Relaxed structures from a DFT study of an O vacancy near the interface of SiO2 on 4H-SiC(1-100)

They can include metastable forms and reference structures, such as a clean host or a free molecule. Learned potentials proposed many of the starting structures, and made any amorphous part.

A periodic cell (C160H8O137Si224), relaxed in HSE06:
529
Lattice="12.3112 10.0772 0 -12.3112 10.0772 0 -0.1149 0.7693 25.09" pbc="T T T"
Si -4.685 5.162 0.198
Si 4.529 5.281 0.186
C -4.546 7.068 0.211
C 7.767 7.068 0.204
C -7.702 7.188 0.164
C 4.61 7.194 0.167
H -9.27 10.028 0.188
H 3.04 10.027 0.187
Si -4.685 15.239 0.187
Si 4.524 15.351 0.175
C 1.494 17.261 0.249
Si 1.482 5.294 0.331
C 1.494 7.184 0.253
Si 1.479 15.371 0.325
Si -1.561 5.144 0.369
C -1.568 7.036 0.376
Si -1.562 15.22 0.366
C -1.567 17.112 0.372
Si 3.03 2.786 1.133
C -3.157 4.54 1.144
Si -9.25 7.76 1.139
Si -6.143 7.766 1.065
Si 3.061 7.762 1.142
Si 6.171 7.769 1.064
Si 3.027 12.862 1.125
C -3.159 14.617 1.139
C -6.233 14.653 1.059
C 6.074 14.652 1.058
Si -0.012 2.649 1.175
Si -3.122 2.695 1.243
C -0.008 4.535 1.19
C 3.038 4.679 1.197
Si -3.095 7.754 1.211
Si -0.029 7.759 1.193
Si 9.217 7.754 1.207
C -9.263 9.629 1.211
C -0.074 9.638 1.208
C 3.047 9.63 1.21
C -6.14 9.651 1.176
C -3.117 9.65 1.198
C 6.174 9.654 1.175
C 9.197 9.651 1.197
Si -0.015 12.725 1.171
Si -6.212 12.767 1.151
Si -3.124 12.772 1.242
Si 6.1 12.768 1.151
C -0.01 14.612 1.186
C 3.035 14.754 1.191
Si -0.028 17.836 1.191
C -0.072 19.715 1.21
C 1.534 2.087 2.042
Si -7.715 10.279 2.035
Si 4.597 10.28 2.032
C -7.758 12.178 2.014
C 1.532 12.164 2.038
C 4.552 12.179 2.009
C -1.564 2.079 2.086
Si -10.807 10.271 2.054
Si -4.644 10.265 2.104
Si -1.585 10.262 2.108
Si 1.503 10.271 2.052
Si 7.67 10.266 2.103
Si 10.728 10.262 2.11
C -4.676 12.161 2.08
C -1.566 12.157 2.083
C 7.637 12.162 2.08
Si -6.199 5.216 2.881
Si -3.128 5.211 2.927
Si 6.115 5.217 2.881
C -6.159 7.115 2.863
C 3.058 7.138 2.928
C 6.154 7.116 2.861
Si -3.129 15.288 2.923
C -0.022 17.178 2.949
C 3.058 17.215 2.926
Si -0.025 5.201 2.96
Si 3.049 5.252 2.959
C -3.1 7.107 2.96
C -0.023 7.101 2.951
Si -0.026 15.278 2.956
Si 3.048 15.328 2.954
C -3.099 17.184 2.956
Si -1.565 2.703 3.845
Si 1.518 2.707 3.825
C -4.665 4.594 3.808
C -1.58 4.591 3.825
C 4.59 4.601 3.812
Si -4.645 7.735 3.819
Si -1.56 7.731 3.844
Si 1.516 7.747 3.83
Si 7.668 7.735 3.817
Si -7.704 7.752 3.79
Si 4.609 7.753 3.788
C -10.807 9.635 3.831
C -7.713 9.641 3.814
C 1.503 9.635 3.828
C 4.6 9.641 3.811
Si -7.738 12.787 3.806
Si -4.658 12.783 3.837
Si -1.567 12.781 3.842
Si 1.516 12.784 3.82
Si 4.573 12.787 3.801
Si 7.655 12.783 3.837
C -4.665 14.671 3.808
C -1.582 14.668 3.822
C 1.514 14.674 3.847
C 4.588 14.678 3.81
Si -1.559 17.809 3.842
Si 1.517 17.824 3.83
C 1.515 4.597 3.851
C -4.641 9.623 3.857
C -1.572 9.62 3.863
C 7.673 9.623 3.856
C 10.741 9.62 3.864
Si -0.026 0.185 4.729
C -0.025 2.082 4.717
Si -9.26 10.262 4.707
Si -6.185 10.264 4.716
Si -3.105 10.259 4.74
Si -0.028 10.262 4.726
Si 3.051 10.262 4.701
Si 6.128 10.265 4.712
Si 9.208 10.259 4.74
C -9.264 12.158 4.707
C -6.197 12.158 4.698
C -3.109 12.157 4.722
C -0.027 12.159 4.713
C 3.046 12.158 4.701
C 6.114 12.158 4.693
C 9.204 12.157 4.724
Si -4.651 5.227 5.59
Si -1.572 5.226 5.602
Si 1.509 5.227 5.623
Si 4.592 5.228 5.588
C -7.711 7.125 5.577
C -4.642 7.118 5.595
C -1.563 7.116 5.615
C 1.514 7.121 5.611
C 4.601 7.124 5.574
C 7.671 7.118 5.593
Si -4.65 15.304 5.59
Si -1.573 15.303 5.6
Si 1.507 15.304 5.619
Si 4.59 15.305 5.586
C -1.562 17.193 5.613
C 1.514 17.199 5.612
Si -0.032 2.708 6.49
C -3.105 4.596 6.485
C -0.041 4.597 6.502
C 3.056 4.597 6.499
Si -6.177 7.746 6.476
Si -3.102 7.744 6.493
Si -0.029 7.743 6.504
Si 3.061 7.743 6.482
Si 6.137 7.746 6.472
C -9.262 9.632 6.485
C -6.179 9.634 6.486
C -3.097 9.632 6.508
C -0.029 9.631 6.499
C 3.049 9.632 6.478
C 6.135 9.634 6.481
C 9.217 9.633 6.508
Si -9.266 12.783 6.478
Si -6.186 12.782 6.465
Si -3.101 12.784 6.495
Si -0.034 12.785 6.484
Si 3.044 12.784 6.471
Si 6.126 12.783 6.46
Si 9.212 12.784 6.496
C -6.188 14.67 6.469
C -3.106 14.673 6.485
C -0.042 14.674 6.498
C 3.054 14.675 6.496
C 6.121 14.67 6.467
Si -3.1 17.821 6.491
Si -0.028 17.82 6.505
Si 3.06 17.82 6.486
C -0.027 19.709 6.503
C -7.721 12.156 7.334
C 4.589 12.157 7.324
C -1.557 2.09 7.401
C 1.499 2.081 7.364
Si -10.802 10.264 7.381
Si -7.721 10.261 7.36
Si -4.639 10.265 7.374
Si -1.558 10.267 7.396
Si 1.508 10.264 7.372
Si 4.591 10.262 7.35
Si 7.675 10.266 7.37
Si 10.755 10.268 7.399
C -4.646 12.159 7.356
C -1.56 12.166 7.396
C 1.498 12.158 7.355
C 7.666 12.159 7.353
C -6.167 7.119 8.245
C 6.147 7.118 8.24
Si -6.186 15.303 8.236
Si 6.123 15.304 8.234
Si -3.1 5.229 8.264
Si -0.048 5.227 8.284
Si 3.057 5.224 8.285
C -3.099 7.122 8.268
C -0.036 7.119 8.286
C 3.063 7.118 8.267
Si -3.102 15.307 8.264
Si -0.049 15.305 8.28
Si 3.054 15.302 8.281
C -3.096 17.2 8.266
C -0.035 17.197 8.288
C 3.063 17.197 8.272
Si 1.491 2.699 9.134
C -4.654 4.597 9.095
C 1.491 4.589 9.149
Si -7.688 7.735 9.144
Si 1.515 7.744 9.147
Si 4.624 7.734 9.134
Si -4.635 7.751 9.149
Si 7.678 7.751 9.143
C -7.713 9.62 9.126
C -4.629 9.636 9.145
C 1.504 9.631 9.149
C 4.598 9.617 9.113
C 7.686 9.636 9.14
Si -7.715 12.784 9.086
Si -4.645 12.788 9.123
Si 1.488 12.777 9.123
Si 4.594 12.785 9.075
Si 7.666 12.787 9.119
C -4.654 14.675 9.102
C 1.489 14.667 9.146
Si -1.554 2.715 9.191
C -1.582 4.607 9.214
C 4.614 4.596 9.171
Si -1.578 7.749 9.181
C -10.808 9.632 9.162
C -1.551 9.639 9.174
C 10.762 9.64 9.177
Si -1.557 12.791 9.184
C -1.583 14.684 9.209
C 4.608 14.674 9.166
Si -1.577 17.828 9.181
Si 1.514 17.822 9.155
C -9.255 12.128 9.921
C 3.054 12.126 9.904
C 6.11 12.149 9.949
Si -9.248 10.231 10.014
Si 3.063 10.23 9.998
Si -6.179 10.27 9.995
Si -3.091 10.277 10.043
Si 6.13 10.267 9.981
Si 9.222 10.278 10.042
C -6.196 12.154 9.964
C -3.112 12.159 10.019
C 9.199 12.16 10.019
C -0.008 2.1 10.119
Si -0.018 10.271 10.08
C -0.012 12.175 10.102
Si -0.02 20.35 10.093
Si -4.662 5.235 10.84
Si 1.485 5.237 10.914
C -7.646 7.116 10.93
C -4.63 7.135 10.929
C 1.52 7.127 10.923
C 4.667 7.116 10.917
C 7.684 7.138 10.923
Si -4.66 15.314 10.851
Si 1.479 15.313 10.912
C 1.517 17.205 10.932
Si 4.655 5.224 10.982
Si -1.593 5.258 11.02
C -1.598 7.151 10.986
Si -1.593 15.334 11.014
Si 4.646 15.299 10.977
C -1.597 17.23 10.986
Si -9.265 12.783 11.62
Si 3.035 12.776 11.602
C 3.038 4.595 11.737
C 6.139 9.681 11.745
Si -6.232 12.765 11.718
Si 6.068 12.755 11.7
C 3.028 14.665 11.735
C -3.193 4.567 11.784
Si 3.112 7.703 11.757
Si -6.133 7.808 11.825
Si -0.027 7.762 11.8
Si 6.175 7.807 11.808
C -9.232 9.574 11.797
C 3.081 9.573 11.776
C -6.169 9.683 11.76
C -3.085 9.697 11.831
C 9.228 9.701 11.831
Si -3.096 12.763 11.791
Si 9.214 12.765 11.791
C -3.186 14.643 11.783
C 6.206 14.627 11.845
Si -0.03 17.84 11.811
Si 3.109 17.777 11.772
Si -0.003 2.755 11.94
C -0.042 4.65 11.927
Si -3.134 7.821 11.86
C -0.011 9.624 11.875
Si -0.011 12.825 11.918
C -6.095 14.639 11.878
C -0.046 14.722 11.919
Si -3.134 17.902 11.854
C -0.015 19.707 11.895
Si 4.595 10.283 12.636
Si 7.649 10.337 12.648
C 1.616 12.123 12.646
C -7.783 12.181 12.593
C -4.7 12.204 12.639
C 4.516 12.173 12.582
C 7.604 12.201 12.622
C -1.572 2.088 12.721
C 1.635 2.061 12.678
Si -10.734 10.231 12.696
Si 1.58 10.216 12.682
Si -7.713 10.29 12.651
Si -4.656 10.335 12.666
C -1.571 12.157 12.71
Si -1.54 10.284 12.786
Si 10.763 10.291 12.806
O -3.624 4.939 13.138
O -3.595 15.016 13.14
O 3.277 6.941 13.211
O 3.267 17.001 13.222
O -0.072 7.102 13.299
O -0.089 17.172 13.308
Si 2.995 5.352 13.435
O -5.92 7.501 13.45
O 6.378 7.491 13.433
Si 2.969 15.414 13.439
O -3.333 7.561 13.488
Si 7.145 14.518 13.509
O -3.343 17.644 13.48
Si 0.089 5.511 13.61
Si -5.13 14.533 13.555
Si 0.063 15.575 13.609
H -1.648 2.483 13.743
H -1.634 12.546 13.735
O 2.119 12.603 13.923
O -4.98 12.913 13.88
O 7.309 12.906 13.862
O 2.166 2.525 13.961
H 4.636 9.829 14.04
H -7.675 9.841 14.057
Si -8.505 12.892 14.132
Si 3.757 12.864 14.113
O 1.573 5.254 14.18
O -10.582 9.73 14.227
O -4.691 9.721 14.177
O 1.764 9.687 14.204
O 7.6 9.727 14.159
O 1.545 15.324 14.187
O 4.028 4.445 14.301
Si -4.644 8.094 14.316
Si 7.648 8.102 14.287
O 3.986 14.489 14.309
O -1.462 9.798 14.352
O 10.812 9.822 14.384
O -5.712 5.101 14.84
O -0.905 5.097 14.81
O -0.96 15.147 14.779
O -5.543 15.183 14.953
O 4.174 12.197 15.495
O -7.984 12.273 15.505
Si 1.816 8.966 15.648
O 2.897 7.743 15.743
O 2.818 17.851 15.737
Si 1.781 19.105 15.675
O -4.634 7.803 15.903
O 7.641 7.824 15.872
O 0.287 8.475 15.928
Si -1.083 9.357 15.87
Si -1.129 19.479 15.914
O 0.257 18.627 15.982
Si -1.122 14.693 16.323
O -1.234 3.085 16.437
Si -0.927 4.672 16.37
O -1.324 13.086 16.361
Si 6.101 15.247 16.372
O -7.202 6.45 16.461
Si -5.97 15.308 16.524
O 5.234 6.456 16.569
O -2.322 8.634 16.589
O -2.351 18.707 16.627
O -9.979 10.131 16.742
O 2.3 10.079 16.732
Si -8.298 7.561 16.824
O -0.75 10.632 16.782
O 11.494 10.685 16.828
Si 4.082 7.55 16.858
Si 4.125 12.973 16.918
O -2.472 15.345 16.923
Si -7.979 12.988 16.959
O 5.414 13.919 16.986
O 0.51 4.914 17.119
O -2.14 5.416 17.116
O -7.648 9.052 17.08
O 4.664 9.073 17.121
O -6.673 13.934 17.089
O 2.867 13.986 17.062
O 3.053 3.885 17.154
O -4.856 5.221 17.203
Si -3.782 8.324 17.215
Si 8.474 8.322 17.201
O 0.263 14.98 17.174
Si -0.622 12.072 17.408
Si -0.563 2.032 17.463
O 0.997 2.415 17.668
Si -8.666 10.187 17.707
Si 3.59 10.178 17.717
O 0.912 12.501 17.661
Si 1.592 3.917 17.832
Si 1.439 14.025 17.811
Si -3.883 15.495 17.75
O -4.53 9.598 17.939
O -8.043 11.673 17.918
O 4.111 11.702 17.93
Si -3.501 5.5 17.987
O 7.784 9.609 17.956
O 3.295 7.134 18.218
O -3.846 17.092 18.194
O 3.261 17.224 18.201
O -3.633 7.107 18.309
O -1.206 2.173 18.93
O -1.297 12.202 18.859
O -3.851 14.342 18.927
O -3.447 4.349 19.14
O -9.07 9.634 19.179
O 3.187 9.627 19.187
O 1.743 14.419 19.348
O 1.804 4.311 19.381
Si -8.981 8.05 19.544
Si -4.338 10.164 19.481
Si 8.009 10.197 19.489
Si 3.33 8.05 19.554
O -2.765 9.777 19.632
O 9.578 9.788 19.63
O -4.524 11.81 19.772
O 7.879 11.856 19.768
O -7.53 7.749 20.171
O 4.794 7.806 20.176
Si -3.911 13.322 20.214
Si 8.544 13.319 20.307
O 2.063 7.651 20.442
O -0.623 8.215 20.381
O -5.333 9.27 20.446
O 2.057 17.749 20.432
O -0.63 18.263 20.357
Si -1.021 2.182 20.536
O 7 9.323 20.462
Si -1.105 12.29 20.461
Si -1.676 9.409 20.761
Si -1.651 19.471 20.759
Si 1.202 4.358 20.878
O -2.492 12.977 20.918
Si 1.161 14.435 20.856
O 0.398 5.766 21.038
O -0.875 10.793 21.046
O 0.114 13.209 20.978
O -2.415 2.791 21.074
O 0.187 3.112 21.052
Si 0.607 7.376 21.07
Si -6.23 8.041 21.074
Si 6.095 8.089 21.079
O 11.522 10.739 21.052
O 0.391 15.853 21.053
Si 0.607 17.457 21.064
O -5.409 6.651 21.256
O 6.91 6.697 21.251
O -4.586 14.281 21.383
O 7.781 14.251 21.436
O 2.382 14.221 21.941
O 2.431 4.17 21.953
O -2.653 8.987 21.968
O 9.672 8.981 21.96
Si -4.521 5.637 22.17
Si -4.535 15.727 22.15
O -3.093 16.505 22.342
O -3.091 6.433 22.351
O -6.829 8.344 22.537
O 5.493 8.372 22.544
O 0.639 7.896 22.585
O 0.632 17.995 22.574
Si -2.949 7.891 23.081
O -9.373 8.981 23.137
O 2.937 8.983 23.14
Si -2.944 17.962 23.073
Si 2.738 4.518 23.503
Si 2.718 14.586 23.488
Si -7.836 8.932 23.628
Si 4.474 8.943 23.633
O -4.993 5.459 23.725
Si 1.408 8.795 23.662
O -11.545 10.309 23.706
O 0.757 10.3 23.699
O -4.998 15.54 23.71
Si 1.408 18.877 23.659
O 4.087 5.427 23.767
O -7.338 10.492 23.756
O 4.964 10.505 23.765
O 4.071 15.495 23.755
O 1.453 5.424 23.924
O -4.317 8.234 23.928
O 8.001 8.236 23.922
O -1.821 10.947 23.915
O 10.495 10.945 23.916
O -4.663 10.976 23.883
O 7.65 10.978 23.883
O 1.443 15.503 23.917
H -1.626 5.496 24.048
H -1.628 15.573 24.045
O -1.673 8.108 24.06
O -1.669 18.179 24.056
Si -0.328 1.039 24.586
O 2.858 3.271 24.576
Si -0.332 11.114 24.582
Si -6.137 11.193 24.575
Si 6.176 11.198 24.575
Si -3.242 11.282 24.625
Si 9.072 11.283 24.624
O 2.844 13.345 24.568
O -0.093 2.655 24.787
O -0.096 12.73 24.784
O -6.351 12.799 24.765
O 5.965 12.804 24.764
O -3.231 12.902 24.833
O 9.084 12.903 24.834
